{"formula": "isolated system of one neutral argon atom and one neutral xenon atom", "case": "unrestricted formalism, lowest electronic state obtained", "xc": "scalar-relativistic r2SCAN", "expectation value of the total spin-squared operator S² at r = 3.25 Å": 0.00, "expectation value of the total spin-squared operator S² at r = 3.5 Å": 0.00, "expectation value of the total spin-squared operator S² at r = 3.75 Å": 0.00}
{"formula": "subsurface interstitial N under the Ir(111) surface", "case": "the most weakly bound atom of an adsorbed layer of 5.2 N atoms/nm² (3 per cell), with the others left on the surface, most stable site 2.15 to 4.3 Å deep", "xc": "rev-vdW-DF2", "lowest of the three vibrational frequencies of N (host atoms fixed) [1/cm]": 682, "N vibrational frequency (second highest of three modes, frozen lattice) [1/cm]": 689, "ν_max(N) (highest of 3 modes, fixed host) [1/cm]": 760}
{"formula": "H in place of O at the 180° domain wall on (100) in polar orthorhombic (Pca21) HfO2", "case": "with the tetragonal pattern reversed and the polar layers in register, charge +1, defect at (0.25, 0.75, 0.25) of the non-polar parent's cell, 3-fold O site, one defect per 51 Å² of wall", "xc": "HSE06 on r2SCAN+rVV10 geometries", "remark": "not checked against measurements; the wall slides freely from some places; uncorrected for its images' field, which can attract the wall", "energy of attraction between the defect and the domain wall (negative if they repel) [eV]": 0.450}
{"formula": "clean Mo(110)", "case": "N atom (in C6H18HfN3; bonded to 2 C and Hf, and to Mo of the surface; one of 2 alike) of the adsorbed product of the step Hf(NMe2)4 → Hf(NMe2)3* + NMe2*, adsorbate coverage of 0.89 per nm²", "xc": "PBEsol ΔSCF on r2SCAN+rVV10 geometries", "remark": "its lab check passed, but had no case like this; the product may have lower forms", "N 1s core-level binding energy relative to EF (calibrated against one experimental peak) [eV]": 398.83}
{"formula": "amorphous 5:1:3 indium-gallium-zinc oxide", "case": "hydroxyl's O at an O vacancy holding two H (charge +2)", "xc": "DFT (r2SCAN)", "remark": "such values missed their lab check; a learned potential made the glass; some sites include a lasting rearrangement of the glass", "average absolute ¹⁷O quadrupole coupling constant C_Q for 4 sites [MHz]": 5.03, "minimum absolute nuclear quadrupole coupling constant C_Q of oxygen-17 among 4 sites [MHz]": 4.34, "max abs(C_Q) of ¹⁷O over 4 sites [MHz]": 5.96, "1σ dispersion in the magnitude of C_Q (e²qQ/h) for ¹⁷O over 4 sites [MHz]": 0.72}
{"formula": "cubic diamond (carbon)", "case": "substitutional Mg atom, charge +1, spin 3/2, about Td symmetry, nucleus: C with 4 C at 1.52 to 1.55 Å, 2.31 Å from the atom with the most spin, mean of 12 alike", "xc": "r2SCAN on HSE06 geometries", "net spin within the atom's Voronoi cell [electrons]": 0.042}
{"formula": "tungsten", "sg": "Im3̄m", "case": "tensile axis ∥ [221], all other σij = 0", "xc": "DFT (PBEsol)", "true tensile stress at 1% strain [GPa]": 3.78, "true tensile stress at 2.5% strain [GPa]": 9.00, "true tensile stress at 5% strain [GPa]": 16.6, "true tensile stress at 7.5% strain [GPa]": 22.9, "true tensile stress at 10% strain [GPa]": 27.2, "true tensile stress at 12.5% strain [GPa]": 31.1}
{"formula": "gas-phase dissociation Y(MeCp)2⁻ → Y(MeCp) + MeCp⁻", "xc": "ωB97M-V//ωB97X-D3(BJ)", "remark": "not checked against measurements; spin-contaminated; a ground state's spin is unsure", "fragmentation energy at 0 K [eV]": 2.71}
{"formula": "SiH₃SiHSiH₃* → SiH₃SiH* + SiH₃* reaction on nickel-terminated δ-Ni₂Si(100) (axes b < a < c)", "xc": "harmonic transition-state theory on r2SCAN+rVV10//rev-vdW-DF2", "remark": "the same calculation in rev-vdW-DF2 missed its lab check on barriers; the barrier may be too low, as DFT didn't follow the whole path; only an estimate, as no saddle converged", "log₁₀(k_−1/s⁻¹), reverse step, per site with θ = 1 for each reacting adsorbate, T = 300 °C": 4.6}
{"formula": "oxygen interstitial (O_i) in low-density amorphous InGaZnO₄, density 4.75 g/cc", "case": "at a site where it rests at charge 0 as a peroxide ion, with O bonded to Ga at 1.90 Å, In at 2.28 Å, and O bonded to Zn at 2.15 Å, In at 2.25 Å, In at 2.26 Å", "xc": "DFT (r2SCAN)", "remark": "a learned potential made the glass; not checked against measurements, and a related check on crystals missed; the RPA puts such levels lower in energy; one site in one model; includes a lasting rearrangement of the glass", "(0/-2) defect level below the bottom of the conduction band [eV]": 0.96}
{"formula": "Si₀.₅Ge₀.₅(100) 2×1 with a single Cl bonded to each dimer atom", "case": "etch step (*Ge)GeCl3 + Cl(g) → *Ge• + GeCl4(g) (Cl• breaking the last Ge-Ge back bond; once the site has reacted with 2 Cl2), site where one germanium atom initially binds three chlorine atoms at 2.17, 2.17 and 2.18 Å and a second germanium at 2.57 Å, in-plane cell area 1.22 nm²", "xc": "HSE06-D3(BJ)//r2SCAN+rVV10 with a ωB97M-V cluster correction", "remark": "not checked against measurements; includes the strain of a crowded layer; one random arrangement of the alloy; without the halogen atom's spin-orbit coupling", "E_ads of the reactant prior to reaction (more negative = stronger binding) [eV]": -0.21}
{"formula": "cassiterite (stannic oxide)", "case": "Ti replacing Sn, neutral defects at 1e20 cm⁻³", "xc": "PBEsol (partly with r2SCAN force constants) + T-matrix and Boltzmann transport", "remark": "the same calculation in r2SCAN missed its lab check", "phonon thermal conductivity normal to the c-axis at 300 K [W/mK]": 30.0, "lattice thermal conductivity along the c axis at 300 K [W/mK]": 43.3}
{"formula": "TiO₂:Sn (rutile, 1 Sn_Ti in 8 f.u.)", "case": "(110) layer locked in plane to the RuO₂ lattice, C2/m space group, parent rutile cell with b ≥ a", "xc": "DFT-LDA", "remark": "not checked against measurements", "a [Å]": 4.479, "b-axis length [Å]": 4.479, "c-axis lattice constant [Å]": 3.077, "V_cell/Z [Å3]": 30.86, "max(abs(α − 90°), abs(β − 90°), abs(γ − 90°)) [degrees]": 1.2}
{"formula": "reaction Rh(hfac)(CO)* → Rh(hfac)* + CO* on Rh(111)", "case": "hfac: hexafluoroacetylacetonate", "xc": "rev-vdW-DF2", "remark": "this method missed its lab check", "activation energy (Ea) relative to the adsorbed reactant state [eV]": 0.46}
{"formula": "SiMe3(NMe2) adsorbed on amorphous HfO2 with 6.7 F per nm²", "case": "adsorbed without dissociation, 0.84/nm²", "xc": "rev-vdW-DF2//r2SCAN+rVV10", "remark": "not checked against measurements; one small patch, and a learned potential made the glass; the surface is metastable, as it has a lower form", "Ead (negative values indicate attraction to the surface) [eV]": -1.28}
{"formula": "the aqueous cleavage of the Si-O bond of Si(OH)3-OB(OH)3⁻ (a cluster model of borosilicate glass) by OH⁻", "case": "3 further explicit waters, etchant at 1 mol/L, associative path", "xc": "r2SCAN-D4/SMD//B3LYP-D4", "remark": "this method missed its lab check; continuum solvation is poor at so high a charge", "maximum Gibbs energy rise from the reactants or any minimum to a later transition state at 25 °C [kJ mol⁻¹]": 63.9, "log10 of the pseudo-first-order Eyring rate constant per bond in s⁻¹ at 25 °C and 1 mol/L etchant": 1.6}
{"formula": "SiHCl₂(ads) → SiCl₂(ads) + H(ads) on Si-terminated PtSi(011) (axes b < a < c)", "xc": "rev-vdW-DF2", "remark": "not checked against measurements", "reaction energy with each species adsorbed separately [eV]": -0.33}
{"formula": "gas-phase dissociative electron attachment e⁻ + AlPhCl2 → AlCl2⁻ + Ph", "xc": "B2GP-PLYP-D3(BJ)//ωB97X-D3(BJ)", "remark": "not checked against measurements", "thermodynamic energy threshold E_thr at 0 K [eV]": 1.83}
{"formula": "gas-phase dissociation PhOMe⁺ → Ph + OCH3⁺ (rearranged)", "case": "parent molecule: anisole", "xc": "ωB97M-V//ωB97X-D3(BJ)", "remark": "not checked against measurements", "fragmentation energy at 0 K [eV]": 3.41}
{"formula": "gas-phase dissociative electron attachment e⁻ + BH2(iPr) → BH(iPr) + H⁻", "xc": "B2GP-PLYP-D3(BJ)//ωB97X-D3(BJ)", "remark": "not checked against measurements", "thermodynamic energy threshold E_thr at 0 K [eV]": 3.85}
{"formula": "otherwise H-passivated Si(001)-2×1 surface", "case": "reaction SnH3* → SnH* + H2(g) (elimination from an adsorbed fragment; the group's H leaves with one of its own H atoms) at the two atoms of one dimer (Si-SnH3 and Si-H), surface cell area 2.36 nm²", "xc": "r2SCAN+rVV10", "remark": "the surface rearranged as it relaxed", "ZPE contribution to the activation energy [eV]": -0.08, "ZPE(separated products) − ZPE(initial state) [eV]": -0.10}
{"formula": "NaPd₃O₄", "sg": "Pm3̄n", "case": "r2SCAN-optimized geometry", "xc": "r2SCAN with spin–orbit coupling + Boltzmann transport with a constant mean free path", "remark": "the same calculation in r2SCAN missed its lab check", "low-field ordinary Hall constant at 295 K (positive if hole-like) [×10⁻¹⁰ m³/C]": 0.692}
{"formula": "pristine AlN(101̄0)", "case": "O atom (bonded to C) of intact adsorbed CO, adsorbate coverage of 1.08 per nm²", "xc": "HSE06 ΔSCF on r2SCAN+rVV10 geometries", "remark": "its lab check passed, but had no case like this; less sure, as electrons probably drifted into a level that the hole pulls down", "O 1s BE (vs. E_vac of the adsorbate-free surface, one-point calibration to experiment) [eV]": 539.52}
{"formula": "zinc-blende AlP", "sg": "F-43m", "case": "Ta on Al's site, neutral, 2 unpaired electrons", "xc": "HSE06 (partly with r2SCAN force constants) + T-matrix", "remark": "not checked against measurements; leaves out scattering by the defect's spin or reorientation", "phonon frequency at the scattering resonance [THz]": 2.1}